{"formula": "amorphous porous organosilicate (SiCOH) with a 2:3 molar ratio of methyl groups to silicon (Si27C18O45H54 structural model)", "case": "reaction Si-O + H2 → Si-H + H-O of one molecule with one Si-O bond, at one 1.62 Å bond picked for a low transition state, with the attacked Si bonded to 3 O and 1 C, and the leaving O to 2 Si at an angle of 136° to the bond", "xc": "r²SCAN+rVV10", "remark": "barely checked against measurements; the glass is a bond-switching model; probably about 0.2 eV too low, to judge by coupled cluster on molecules", "transition state energy ETS (referenced to the free gas and pristine glass) [eV]": 2.50, "barrier to reaction from the molecule's energetically most favourable state beside the bond [eV]": 2.60}
{"formula": "Si", "case": "V_Si–B_Si pair, charge -1, spin 1, about C3v symmetry, nucleus: Si with 4 Si at 2.36 to 2.37 Å, 3.99 Å from the atom with the most spin, mean of 6 alike", "xc": "PBEsol on HSE06 geometries", "remark": "the isotropic part lacks core polarization", "isotropic hyperfine constant a(²⁹Si) [MHz]": -11.3, "b(²⁹Si) (A∥ = a + 2b) [MHz]": -1.79}
{"formula": "Sn-decorated Σ13(510)/[001] STGB in bcc-Mo", "case": "1.32 solute atoms per nm²", "xc": "r²SCAN", "remark": "this method missed its lab check", "lowest segregation energy E_seg,min with respect to the most stable solute site in bulk Mo (negative if bound) [eV]": -1.19}
{"formula": "bilayer of α-In2Se3-type In2S3 (fourfold side down) sliding from AbBcA BaAcB to AbBcA CbBaC stacking", "case": "sites lettered from the bottom, anions in capitals", "xc": "r²SCAN+rVV10", "remark": "not checked against measurements", "magnitude of the electrostatic potential step across a lone α-In2Se3-type In2S3 layer on this lattice [V]": 1.64}
{"formula": "amorphous In-Si-O (In:Si = 14:1)", "xc": "HSE", "remark": "a learned potential made the glass; not checked against measurements", "⟨me*⟩ [m0]": 0.224}
{"formula": "amorphous InGaZnO4", "case": "O atom (neighbours In at 2.05 Å (which has 6 O), In at 2.12 Å (5 O), In at 2.13 Å (6 O)), defect-free, quenched sample 6, 1 eV broadening, energy scale calibrated to ZnO's measured peak", "xc": "r²SCAN with half a core hole", "remark": "not checked against measurements; a learned potential made the glass", "O K-edge XAS peak cross-section (1st of 3 peaks) [Mb]": 1.16, "O K-edge XAS peak cross-section (peak 2 of 3) [Mb]": 0.94, "oxygen K-edge X-ray absorption cross section at peak 3 of 3 [Mb]": 0.44}
{"formula": "N on O's site in amorphous In-Ga-Zn oxide (In:Ga:Zn = 2:2:1)", "case": "at an O site originally bonded to Ga at 1.83 Å, Ga at 1.87 Å, In at 2.19 Å, Fermi level at the conduction band minimum, against ½N2 and ½O2", "xc": "r²SCAN", "remark": "a learned potential made the glass; not checked against measurements, and a related check on crystals missed; one site in one model", "E_f (q = +1) [eV]": 5.68, "E_f (q = -1) [eV]": 4.55}
{"formula": "gaseous SiF3(NiPr2)⁺", "case": "doublet, cation of: (diisopropylamino)trifluorosilane", "xc": "ωB97X-D3(BJ)", "centre-to-ligand Si–F distance [Å]": 1.558, "r(Si-N) [Å]": 1.801, "smallest fluorine–silicon–fluorine angle [deg]": 111, "largest fluorine–silicon–fluorine bond angle [deg]": 113, "minimum F-Si-N angle [deg]": 106, "widest angle at silicon between Si–F and Si–N bonds [deg]": 109}
{"formula": "amorphous In-Zn-O with In:Zn = 1:3", "case": "O atom (neighbours Zn at 2.00 Å (which has 5 O), Zn at 2.03 Å (4 O), Zn at 2.03 Å (5 O), In at 2.11 Å (5 O); 2.57 Å from the defect) at interstitial H (charge 0; as H on metal; nearest metals Zn at 1.7 Å, Zn at 2.1 Å, Zn at 2.5 Å, Zn at 2.8 Å and Zn at 3.1 Å)", "xc": "r²SCAN", "remark": "a learned potential made the glass; the structure isn't a minimum in HSE06; this form is never the stable one in HSE06", "local s spin magnetization inside the PAW sphere [electrons]": 0.003, "p-orbital spin population in the atom's PAW sphere [electrons]": 0.091}
{"formula": "pristine GaN(10-10)", "case": "Br atom (bonded to Ga of the surface) of reacted HBr (split into Br (on Ga) and H (on N)), coverage 1.01 per nm²", "xc": "r²SCAN ΔSCF on r²SCAN+rVV10 geometries", "remark": "not checked against measurements; other products may be lower", "ΔBE(Br 3d5/2) vs. Br bonded to H in HBr(g) [eV]": -3.66, "Br 3d5/2 binding-energy shift excluding final-state relaxation, relative to Br bound to H in gaseous HBr [eV]": -1.23, "final-state effect on the Br 3d5/2 core-electron binding energy shift from Br bonded to H in gaseous HBr [eV]": -2.43}
{"formula": "single cobalt atom on the (100) face of rhodium", "xc": "r²SCAN+rVV10", "remark": "the program warned about an electronic state", "ΔEex (exchange with a surface atom) [eV]": 0.335}
{"formula": "aqueous cleavage of the Ge-Ge bond of Ge(OGeH3)3-GeH3 (a cluster model of germanium under its native oxide) by water", "case": "3 further explicit waters, in pure water, associative path", "xc": "r²SCAN-D4/SMD//B3LYP-D4", "remark": "this method missed its lab check; the change with temperature is unreliable; ωB97M-V's barriers for Ge and SiGe are far above those from measured etch rates", "log10 k (Eyring, per bond, k in s⁻¹, 80 °C, pure water)": -9.7, "log10 k (Eyring, per bond, k in s⁻¹, 160 °C, pure water)": -7.3}
{"formula": "monoclinic HfO2 (P21/c)", "case": "clamped to the polar phase's (001) plane at -2% biaxial strain, in its own lowest orientation", "xc": "LDA", "remark": "not checked against measurements", "shortest pseudocubic lattice parameter [Å]": 4.878, "length of the middle pseudocubic axis [Å]": 5.079, "longest cell edge in the pseudocubic setting [Å]": 5.292}
{"formula": "H2O on Si-terminated tetragonal MoSi2(112)", "xc": "detailed balance with unit sticking on optB88-vdW//rev-vdW-DF2", "remark": "the same calculation in rev-vdW-DF2 missed its lab check on binding energies", "desorption rate constant at 200 °C, log10(k/s⁻¹)": 11.3, "desorption rate constant at 300 °C, log10(k/s⁻¹)": 11.9, "desorption rate constant at 400 °C, log10(k/s⁻¹)": 12.3}
{"formula": "β-Si3N4(0001) with 6.0 NH2 and 6.0 NH per nm²", "case": "band of the antisymmetric N-H stretch of NH2 bonded to Si (one mode per cell) at the reacting site after the step Mo(CO)6 → Mo(CO)5* + CO, 1.5 nm² cell", "xc": "GGA-PBEsol", "remark": "the product may have lower forms", "bond length averaged over the stretching bonds [Å]": 1.023}
{"formula": "4H-SiC", "sg": "P63mc", "case": "B on Si's site, on the 2b site with 4 C neighbours at a mean 1.89 Å", "xc": "HSE", "r_min(B–C), charge state q = 0 [Å]": 1.74, "magnitude of the B displacement from its lattice site for defect charge 0 [Å]": 0.03}
{"formula": "pristine TiN(100)", "case": "reaction [C4H7O]* + Ru(PhEt)(Et-chd) → [C4H7O]Ru(PhEt)* + Et-chd (Ru(PhEt)(Et-chd) = (1-ethyl-1,4-cyclohexadiene)(ethylbenzene)ruthenium) at a full inhibitor layer of butanal (bound by butanal → C4H7O* + ½ H2; 5.6 per nm²), 1.78 nm² cell, gas at 10 Pa", "xc": "transition-state theory on r²SCAN+rVV10", "remark": "not checked against measurements; from a constrained structure, not a true saddle; its electronic state is in doubt; with estimated vibrations", "activation energy for reaction out of the adsorbed state from the Arrhenius equation at 250 °C [eV]": 5.03, "log10 A (s⁻¹), reaction from the adsorbed state, 250 °C": 13.9, "common logarithm of the forward reaction rate coefficient (per second, from the adsorbed state) at 250 °C": -34.6}
{"formula": "bare copper(111)", "case": "reaction [C6H5N]H* + RuO4 → [C6H5N]ORuO2(OH)* at a full inhibitor layer of aniline (bound by aniline → C6H6N* + ½ H2; 5.4 per nm²), less one molecule per cell,, 1.48 nm² cell, gas at 10 Pa", "xc": "transition-state theory on rev-vdW-DF2//r²SCAN+rVV10", "remark": "not checked against measurements; the adsorbed precursor is ionized, so this holds only at about one per cell; with estimated vibrations", "log₁₀ of the net reaction rate per surface site (s⁻¹) at 150 °C, side reactions ignored": -3.6, "log₁₀ of the net reaction rate per surface site (s⁻¹) at 250 °C, side reactions ignored": -2.7, "log₁₀ of the net reaction rate per surface site (s⁻¹) at 350 °C, side reactions ignored": -2.2}
{"formula": "electrode reaction [FeCl2(H2O)4]⁺ + e⁻ = [FeCl2(H2O)4] in aqueous solution", "xc": "PBE0-D3(BJ)/SMD//B3LYP-D4 with no outer waters and a literature proton hydration energy", "remark": "the same calculation in ωB97M-V/SMD missed its lab check; the method's mean absolute error on like measurements is 0.38 V", "standard half-cell reduction potential versus SHE [V]": 0.83}
{"formula": "the gas-phase ion-pair formation e⁻ + Hacnac → CH3C(O)CHC(CH3)NH⁻ + CH3⁺ + e⁻", "case": "parent molecule: 4-methylamino-3-penten-2-one", "xc": "PBE0-D3(BJ)//ωB97X-D3(BJ)", "remark": "not checked against measurements", "thermodynamic threshold (T = 0 K) [eV]": 11.08}
{"formula": "an isolated pair of neutral Ne and Y atoms", "case": "lowest electronic state found, head-on collision, by centre-of-mass energy", "xc": "scalar-relativistic CCSD(T)", "remark": "not checked against measurements", "distance of closest approach r0 at E = 1 eV [Å]": 2.092, "distance of closest approach r0 at E = 3 eV [Å]": 1.776, "distance of closest approach r0 at E = 10 eV [Å]": 1.484, "distance of closest approach r0 at E = 30 eV [Å]": 1.211, "distance of closest approach r0 at E = 300 eV [Å]": 0.683, "distance of closest approach r0 at E = 1000 eV [Å]": 0.4648}
{"formula": "(101) surface of α-cristobalite SiO2 with 4.9 Q³ silanols/nm²", "case": "band of the O-H stretch of OH bonded to Hf (the highest in wavenumber of 3 such; one mode per cell) at the reacting site before the step Hf-O-H* + SiCl4 → Hf-O-SiCl3* + HCl (earlier: HfCl4 binds at O-H and loses Cl as HCl, then H2O replaces the grafted group's Cl with OH, releasing HCl (three times)), 1.6 nm² cell", "xc": "GGA-PBEsol", "remark": "not checked against measurements", "out-of-plane IR intensity per cell [km/mol]": 110}
{"formula": "reactant complex of the gas-phase oxidative addition Ru(chd)(CO)2 + H2O → RuH(chd)(OH)(CO)2", "case": "singlet; chd: 1,3-cyclohexadiene", "xc": "ωB97M-V//ωB97X-D3(BJ)", "remark": "not checked against measurements", "H(298 K) − ΣH(free reactants, 298 K) [kJ mol⁻¹]": -53.1}
{"formula": "Sb-doped Si3Ge (P-4m2, 3.12% of Ge sites substituted, 3.8×10²⁰ cm⁻³)", "case": "ordered alloy, periodic array of neutral dopants, at the undoped r2SCAN lattice, no spin-orbit coupling", "xc": "HSE06 on r²SCAN geometries", "remark": "this method missed its lab check; the sampled k-points may miss some valleys", "conductivity effective mass of the undoped host with an equal electron concentration in jellium [m0]": 0.419, "unscreened plasma energy ħω_p of the undoped host at the same electron density in jellium [eV]": 1.11}